HSE06 run on N vacancy decorated with 2 F atoms in the interfacial region of HfO2 on GaN(0001), d = 1.5 Å into GaN, interface 1: Ga-polar GaN(0001)/HfO2 (remark: one site in one model; this method missed its lab check) finished: A_iso(69Ga) of the atom with the highest spin population, q = 0 = 2141.7 MHz